{"compound": "ordered CoGe0.2Si0.8", "space_group": "No. 83", "method": "r2SCAN+rVV10", "ΔEf [eV/atom]": -0.21}
{"compound": "Al5Sb3Se3", "space_group": "No. 25", "system": "Si atom occupying an Al lattice site (next to 3 Sb and 1 Se), doped with 3.33% silicon", "method": "HSE06", "calculated largest energy gap near the Fermi level [eV]": 1.419, "calculated HOMO-LUMO gap [eV]": 0.000}
{"compound": "Na3TeH", "space_group": "No. 194", "system": "As atom occupying a Te lattice site, 1 in every 6 substituted", "method": "r²SCAN", "total spin moment ms of the cell [Bohr magnetons]": 1, "maximum local spin moment [Bohr magnetons]": 0.318}
{"compound": "aluminum manganese tungsten oxide Al2MnWO8", "space_group": "No. 65", "method": "HSE06", "magnetization M [μB/atom]": 0.25}
{"compound": "strontium aluminum arsenide SrAl2As2", "space_group": "No. 194", "system": "(11-20)-oriented surface, d_slab = 8.0 Å", "method": "HSE06", "calculated lowest direct band-gap energy E_dir [eV]": 1.162}
{"compound": "SnCSi8", "space_group": "No. 8", "method": "PET-MAD-S 1.6 (machine-learned potential)", "cell volume per atom [Å^3/atom]": 18.9}
{"compound": "GaBNP", "system": "neutral vacant N site in a sheet, supercell of 32 atoms", "method": "PBEsol", "out-of-plane distance between the outermost atoms [Å]": 3.376, "greatest distance moved by any host atom [Å]": 0.310}
{"compound": "BaSi2", "space_group": "P6/mmm", "system": "Cr substituting for Si, 1 in 24", "method": "PBEsol", "density of electronic states g(E) within roughly 0.4 eV on either side of the Fermi level [states/eV per atom]": 0.508, "spin polarization near the Fermi level [%]": -2.36, "total spin moment ms of the cell [Bohr magnetons]": 3.485, "maximum local spin moment [Bohr magnetons]": 3.266}
{"compound": "tungsten chromium boride WCrB2", "space_group": "No. 109", "method": "MGGAC", "density of electronic states g(E) within roughly 0.2 eV on either side of the Fermi level [states/eV per atom]": 0.399}
{"compound": "cesium rubidium palladium selenide CsRbPdSe2", "space_group": "No. 44", "system": "(010)-oriented surface, d_slab = 19.0 Å", "method": "TM", "ionization potential (IP) [eV]": 3.85}
{"compound": "TaMo3S7Te", "space_group": "No. 156", "method": "HSE06", "density of electronic states g(E) within roughly 0.4 eV on either side of the Fermi level [states/eV per atom]": 0.179}
{"compound": "WSn3S5Se3", "space_group": "No. 8", "system": "Bi atom occupying a S lattice site (site 1 of 3), 1 in every 10 substituted", "method": "HSE03", "density of electronic states g(E) within roughly 0.4 eV on either side of the Fermi level [states/eV per atom]": 0.188}
{"compound": "ordered Li4Sn0.5Ge0.5O4", "space_group": "No. 38", "method": "rigid-ion Morse (force field)", "enthalpy of mixing ΔH_mix from the Cmcm end members Li4GeO4 and Li4SnO4 [meV per atom]": 5.518}
{"compound": "PdN2O6", "system": "neutral N vacancy in a sheet, 36-atom cell, from the pure elements", "method": "SCAN", "remark": "doubtful: it includes the strain energy of another functional's geometry", "formation energy E_f [eV]": 1.84}
{"compound": "Ru5Rh3Co4 intermetallic", "space_group": "No. 156", "method": "PBEsol+DMFT", "largest screened d-shell local moment in the paramagnetic phase [Bohr magnetons]": 0.938, "largest instantaneous d-shell magnetic moment [Bohr magnetons]": 1.698}
{"compound": "Rh (rhodium)", "space_group": "No. 166", "system": "(0001)-oriented surface, d_slab = 6.5 Å", "method": "r²SCAN", "density of electronic states g(E) within roughly 0.2 eV on either side of the Fermi level [states/eV per atom]": 1.559}
{"compound": "CaAlSiH (11-20)", "space_group": "No. 156", "system": "d_slab = 8.2 Å", "method": "r²SCAN", "surface energy per unit area [J/m²]": 1.00}
{"compound": "ordered Cs0.5Rb0.5CdSb", "space_group": "No. 99", "method": "PBEsol", "density of electronic states g(E) within roughly 0.4 eV on either side of the Fermi level [states/eV per atom]": 0.111}
{"compound": "Sr4Mg3Al intermetallic", "space_group": "No. 123", "method": "SevenNet-0 (machine-learned potential)", "bulk modulus K [GPa]": 20}
{"compound": "ordered AgGaSe0.5Te1.5", "space_group": "No. 5", "system": "Sb atom occupying a Te lattice site (site 2 of 2), 1 in every 12 substituted", "method": "OFR2", "remark": "doubtful: the moment doesn't fit the electron count, so bands are partly filled on this k-mesh", "total spin moment ms of the cell [Bohr magnetons]": 0.890, "maximum local spin moment [Bohr magnetons]": 0.174}
{"compound": "YHBr2", "space_group": "No. 160", "system": "neutral vacant H site, supercell of 28 atoms", "method": "r2SCAN+D3(BJ)", "mean outward NN displacement Δr around the defect [Å]": 0.044, "greatest distance moved by any host atom [Å]": 0.050}
{"compound": "L12 TaCo3", "system": "Ca atom occupying a Ta lattice site, 1 in every 8 substituted", "method": "SevenNet-l3i5 (machine-learned potential)", "substitution energy E_sub [eV]": 2.05}
{"compound": "α-uranium trioxide (10-10)", "space_group": "No. 164", "system": "d_slab = 13.0 Å", "method": "PBEsol", "surface energy per unit area [J/m²]": 0.67}
{"compound": "SiSn", "space_group": "Cm", "system": "Ga substituting for Sn (next to 4 Si), 12.5% Ga", "method": "r²SCAN", "density of electronic states g(E) within roughly 0.4 eV on either side of the Fermi level [states/eV per atom]": 0.148}
{"compound": "lanthanum ruthenium germanide LaRu2Ge2", "space_group": "No. 139", "system": "(100)-oriented surface, d_slab = 4.3 Å", "method": "HSE12s", "density of electronic states g(E) within roughly 0.2 eV on either side of the Fermi level [states/eV per atom]": 0.841}
{"compound": "titanium ruthenium silicide TiRu5Si4", "space_group": "No. 123", "system": "(101)-oriented surface, d_slab = 11.5 Å", "method": "r2SCAN+D3(BJ)-ATM", "remark": "doubtful: it includes the strain energy of another functional's geometry", "surface energy per unit area [J/m²]": 2.95}
{"compound": "Ta3Nb2Fe intermetallic", "space_group": "No. 65", "system": "(100)-oriented surface, d_slab = 9.0 Å", "method": "HSE06", "calculated VBM–CBM gap [eV]": 0.00}
{"compound": "Ti6Ru5Ir intermetallic", "space_group": "No. 71", "system": "Sc atom occupying a Ti lattice site (next to 2 Ir and 6 Ru), 1 in every 12 substituted", "method": "PBEsol", "remark": "doubtful: it relaxed to a cell whose proportions differ from the given one's by over 8%", "substitution energy E_sub [eV]": 0.05}
{"compound": "TiTaCo4Pt2 intermetallic", "space_group": "No. 25", "system": "neutral vacant Co site (site 1 of 4), supercell of 32 atoms", "method": "PBEsol+DMFT", "largest screened d-shell local moment in the paramagnetic phase [Bohr magnetons]": 0.660, "largest instantaneous d-shell magnetic moment [Bohr magnetons]": 1.598}
{"compound": "Sn3Ge4C (11-20)", "space_group": "No. 156", "system": "d_slab = 4.0 Å", "method": "PBEsol", "surface energy per unit area [J/m²]": 0.60}
{"compound": "I (iodine)", "space_group": "No. 13", "system": "neutral interstitial Xe, 32-atom supercell, referenced to the pure elements", "method": "rVV10", "formation energy E_f [eV]": 1.82}
{"compound": "ordered In0.5Ga0.5AlBAs3", "space_group": "No. 6", "method": "TPSS", "remark": "doubtful: it includes the strain energy of another functional's geometry", "enthalpy of mixing ΔH_mix from the Pm end members InAlBAs3 and GaAlBAs3 [meV per atom]": 2.574}